DFT-PBEsol run on Mn4Fe2PbSi (P-4m2) (remark: doubtful) finished: formation enthalpy = 0.0 eV/atom
DFT (LDA) run on Os2Co3Ge (P-3m1) (remark: doubtful: it includes the strain energy of another functional's geometry) finished: formation enthalpy = 0.2 eV/atom
rVV10 run on TaCoTe5 (Cmcm) finished: formation enthalpy = -0.2 eV/atom
hybrid DFT (HSE06) run on Ag3SF2 (Immm) (remark: doubtful: it includes the strain energy of another functional's geometry) finished: formation enthalpy = -0.7 eV/atom